Computed values

Q: What does hybrid DFT (HSE06) give for black orthorhombic CsPbI3 (under biaxial strain of +1.5% in the (001) plane)?
A: The largest Cs–ligand distance in the first coordination shell is 4.659 Å.

Q: What does hybrid DFT (HSE06) give for monoclinic Cs2H2Te [No. 15] (under biaxial strain of +1% in the (010) plane)?
A: The largest Cs–ligand distance in the first coordination shell is 4.681 Å and the strain perpendicular to the (010) plane is -1.707 %.

Task: estimate the hybrid DFT (HSE06) result for triclinic CsB3S5 [No. 1].
Answer: largest Cs–ligand distance in the first coordination shell 4.464 Å

Q: What does hybrid DFT (HSE06) give for orthorhombic CsAlTe2 [No. 71] (at 8 GPa)?
A: The largest Cs–ligand distance in the first coordination shell is 3.711 Å and the change in cell volume is -29.80 %.

Q: What does hybrid DFT (HSE06) give for monoclinic Cs3Tl2GaO6 [No. 12] (under biaxial strain of +1.5% in the (010) plane)?
A: The largest Cs–ligand distance in the first coordination shell is 3.447 Å and the strain perpendicular to the (010) plane is -1.346 %.

Q: What does DFT (r2SCAN) give for triclinic ordered CsAl0.5Ga0.5C2O6 [No. 2] (ε_[100] = -2%, uniaxial)?
A: The largest Cs–ligand distance in the first coordination shell is 3.077 Å and the mean lateral strain ε_lat is 0.575 %.

Task: estimate the hybrid DFT (HSE06) result for orthorhombic Cs2UO4 [No. 65] (ε_[100] = +3%, uniaxial).
Answer: largest Cs–ligand distance in the first coordination shell 3.122 Å and mean lateral strain ε_lat -0.860 %